Calculated properties

When Th diffusion along the Σ11 (113)[1-10] symmetric tilt grain boundary in fcc Ir is calculated with r2SCAN meta-GGA (remark: this method missed its lab check), the Em of the Th–vacancy complex on Ir sites, ∥ [1-10] is 4.42 eV and the Em of the Th–vacancy complex on Ir sites, ∥ [33-2] is 4.87 eV.